DFT results

With revTPSS, we obtain for HfTi5Sn4 (P4/m) (+1.5% biaxial strain in the (001) plane, other dimensions held) a calculated bandgap energy of 0.00 eV.
Calculations on MnN2O2 (P-3m1) with evGW@r²SCAN yield a calculated bandgap energy of 4.48 eV.
Calculations on Co₂WSi₃ (P4̄m2, tetragonal) ((001) biaxial strain, ε = +1.6%) with r²SCANh yield a calculated bandgap energy of 0.90 eV.
With r²SCAN+SOC, we obtain for Pt2CoPdNi4Si4 (Pmm2) a calculated bandgap energy of 0.00 eV.
With HSE12s, we obtain for HfTi2Zn2Al2 (Cm) (Cm order with 50% unlike pairs) a calculated bandgap energy of 0.00 eV.
With r2SCAN, we obtain for CdSn4Se5 (R-3m) a calculated bandgap energy of 0.00 eV.
Calculations on CaLaBiZrO6 (R3) with r²SCANh yield a calculated bandgap energy of 4.60 eV.
Calculations on Cs₄RbKAs₂ (P6̄m2, hexagonal) (same cell size and shape as Cs₄RbKSb₂) with HSE06 yield a calculated bandgap energy of 0.27 eV.
Calculations on Ca₂RhZnO₆ (C2/m, monoclinic) with PBEsol+SOC yield a calculated bandgap energy of 0.00 eV.
With HSE06, we obtain for Zr₄PSe₅ (C2/m, monoclinic) ((001) biaxial strain, ε = +0.8%) a calculated bandgap energy of 0.00 eV.
Calculations on Li2NiIn (F-43m) (on the lattice of Li2PtIn) with PBEsol yield a calculated bandgap energy of 0.00 eV.
With HSE06, we obtain for Ta₂Co₂GeSi (Pmc2₁, orthorhombic) a calculated bandgap energy of 0.00 eV.
Calculations on calcium bismuthide (R3̄c, rhombohedral) (same cell size and shape as Sr₃Bi₂) with HSE06 yield a calculated bandgap energy of 0.88 eV.
With HSE06, we obtain for thoreaulite (Ta₂SnO₆) a calculated bandgap energy of 3.13 eV.
Calculations on ZrNbPt₁₂Sb₂ (I4/mmm, tetragonal) with HSE06 yield a calculated bandgap energy of 0.00 eV.
Calculations on Ag₂SiTe₃ (Cm, monoclinic) (sheared by +6.75% between the [100] and [010] axes) with LDA yield a calculated bandgap energy of 0.00 eV.
Calculations on Zr₂CoPtCu₂Sn₂ (P4̄m2, tetragonal) with PBEsol+SOC yield a calculated bandgap energy of 0.00 eV.
Calculations on carbon ditelluride (P4₂/mnm, tetragonal) with GW (G0W0 from r²SCAN) yield a calculated bandgap energy of 2.01 eV.
Calculations on Co2PdPtFe8 (C2/m) with HSE12s yield a calculated bandgap energy of 0.00 eV.
Calculations on SnGe₂C₄Si (I4̄2m, tetragonal) with GFN1-xTB (tight binding) yield a calculated bandgap energy of 2.33 eV.
Calculations on Zn₂Si₂PSb₂As (P1, triclinic) with HSE12 yield a calculated bandgap energy of 1.35 eV.
Calculations on CsK₂OCl (P4/mbm, tetragonal) with TPSSh yield a calculated bandgap energy of 1.83 eV.
With HSE06, we obtain for Be₂CdZnSe₄ (I4̄2m, tetragonal) a calculated bandgap energy of 2.98 eV.
With HSE06, we obtain for LaZnAl (P6₃mc, hexagonal) (sheared by +2.25% between the [112̄0] and [11̄00] axes) a calculated bandgap energy of 0.00 eV.